Simulation summary

At the r2SCAN+rVV10 level, bare Cu(100) following hydrogen adsorption, 3.9 × 10¹⁴ cm⁻² H added (A = 1.01 nm² per surface cell) (remark: from a provisional projection) shows an average back-bond ICOHP to Cu before surface modification (bonds that stay intact, surface Cu that receives 1 added H) of -0.91 eV and a mean ICOHP of remaining copper–copper back bonds after the modification at surface Cu attached to 1 added H of -0.83 eV.